DFT results

crystal & space group & functional & partial DOS of Zr 4d states at EF per eV and Zr atom & partial DOS of Pt 5d states at EF per eV and Pt atom & partial DOS of Al 3p states at EF per eV and Al atom \\
\hline
ZrPt5Al & P4/mmm & r2SCAN meta-GGA & 0.19 & 0.23 & 0.12 \\